DFT results

crystal  experiment  functional  remark  energy of formation [eV/atom]
normal spinel magnesium aluminate  formation enthalpy = -2312.9 kJ/mol (cubic, 298 K)  DFT (LDA)  doubtful: it includes the strain energy of another functional's geometry  -3.36